- rhombohedral Ba6SnNb4O18 (barium tin niobium oxide) (R-3m, no. 166), interstitial H atom, in the growth that favours it most: r²SCAN with HSE06 band edges formation energy at the VBM for charge state +1 -2.34 eV, formation energy at the VBM for charge state 0 1.65 eV, formation energy at the VBM for charge state -1 6.26 eV
- monoclinic Sr2TaN3 (strontium tantalum nitride) (C2/c, no. 15), Ti on the Ta site, in the growth that favours it most: r²SCAN with HSE06 band edges formation energy at the VBM for charge state +3 -0.22 eV, formation energy at the VBM for charge state +2 0.14 eV, formation energy at the VBM for charge state 0 1.36 eV, formation energy at the VBM for charge state -1 2.11 eV